DFT results

- bare tetragonal SrTiO3(001), TiO2-ended, ordered monolayer of the thiol C18H38S (R-SH → RS* + H*, R = octadecyl, H* on a surface anion): BEEF-vdW on rev-vdW-DF2 geometries (remark: this kind of calculation missed its lab check; at one density or more, protons moved, so the layer isn't quite the equation's product) energetically most favourable coverage on a per-molecule basis, of 3.3 and 4.95 4.95 molecules/nm²
- bare (111)-oriented nickel surface, ordered monolayer of the phosphonic acid C11H25O4P (R-PO(OH)2 → RPO3H* + ½ H2, R = 11-hydroxyundecyl): r2SCAN+rVV10 on rev-vdW-DF2 geometries (remark: this kind of calculation missed its lab check) surface coverage that minimizes the energy per molecule (out of 3.21, 3.85 and 4.81) 3.85 molecules/nm²
- hydroxylated rutile SnO2(110), with 4.7 terminal OH and 4.7 bridging OH per nm², ordered monolayer of the silanetriol C12H28O3Si (O-H* + R-Si(OH)3 → O-Si(OH)2R* + H2O, R = dodecyl): optB88-vdW on rev-vdW-DF2 geometries (remark: this kind of calculation missed its lab check; sensitive to the slab's thickness; the silanes aren't cross-linked; at one density or more, includes a rearrangement of the surface) energetically most favourable coverage on a per-molecule basis, of 3.11 and 4.66 3.11 molecules/nm²